| Crystal | Symmetry | Case | Theory | Electron affinity χ [eV] |
|---|---|---|---|---|
| ordered Ge0.5Si0.5O2 | P21, monoclinic | (001)-oriented surface, 21.4 Å slab | HSE06@PBE | 4.88 |